Computed values

DFT (r2SCAN) gives the Mg-Rh-Zn compound MgRh2Zn2 (space group P4/mbm, tetragonal) an average Bader volume of Mg of 5.9 Å3, an average Bader volume of Rh of 20.8 Å3 and an average Bader volume of Zn of 12.6 Å3.
DFT (r2SCAN) predicts that the V-Pd-Pt compound V2Pd2Pt (space group Cmmm, orthorhombic) has a V 3d partial density of states at the Fermi level per eV per V atom of 1.30, a Pd 4d partial density of states at the Fermi level per eV per Pd atom of 0.36 and a Pt 5d partial density of states at the Fermi level per eV per Pt atom of 0.23.
hybrid DFT (HSE06) gives ThPSe (space group P4/nmm, tetragonal) a calculated Eg (with SOC) of 0.00 eV.
r2SCAN+U gives strontium nickel ruthenium oxide (Sr2NiRuO6) (space group I4/m, tetragonal) a mean atoms-in-molecules (AIM) charge on Sr of 1.64 e, a mean atoms-in-molecules (AIM) charge on Ni of 1.41 e, a mean atoms-in-molecules (AIM) charge on Ru of 2.22 e and a mean atoms-in-molecules (AIM) charge on O of -1.15 e.
r2SCAN+rVV10 gives C11H13CuN5O4 (space group P-1, triclinic) a number of electrons in occupied 3d states per Cu atom of 9.2, an occupied Cu 3d band centre relative to the VBM of -2.12 eV, a number of electrons in occupied 2p states per C atom of 2.5, an occupied C 2p band centre relative to the VBM of -5.70 eV, a number of electrons in occupied 2p states per O atom of 4.7 and an occupied O 2p band centre relative to the VBM of -4.29 eV.
r2SCAN+rVV10 predicts that RbZnPS4 (space group P21/m, monoclinic) has a mean atoms-in-molecules (AIM) charge on Rb of 0.85 e, a mean atoms-in-molecules (AIM) charge on Zn of 0.98 e, a mean atoms-in-molecules (AIM) charge on P of 1.56 e and a mean atoms-in-molecules (AIM) charge on S of -0.85 e.
r2SCAN+rVV10 gives the Ca-Bi compound Ca3Bi2 (space group P-3m1, trigonal) a cell volume per atom of 35.0 Å³/atom.
DFT (r2SCAN) gives ZrPTe (space group Immm, orthorhombic) a zz component of the Te electric-field-gradient tensor in its principal axis system of 14.1 ×10²¹ V/m² and a quadrupole asymmetry parameter for tellurium of 0.05.